AM05 gives SnSiO4 in Pnc2, orthorhombic a formation energy of -2.03 eV/atom.
rSCAN predicts that a 2D slab of InI3 (remark: doubtful: it includes the strain energy of another functional's geometry) has a formation energy of -0.79 eV/atom.
PET-OMat-S (machine-learned potential) predicts that Cs4Si3S3 in Fmm2, orthorhombic has a formation energy of -0.52 eV/atom.
GGA-PBE gives MgCu2ZnO4 in Pmmm, orthorhombic a formation energy of -1.24 eV/atom.
PET-OMAD-S (machine-learned potential) gives SnCd3Zn3Se7 in R3m, rhombohedral a formation energy of -0.52 eV/atom.
GGA-PBEsol predicts that HfZr2TiN4 in Pmm2 has a formation energy of -1.94 eV/atom.
GGA-PBEsol predicts that InSbS4 in Cmmm, orthorhombic has a formation energy of -0.14 eV/atom.
GGA-PBE gives Fe5Co4Mn in P4/mmm, tetragonal a formation energy of -0.02 eV/atom.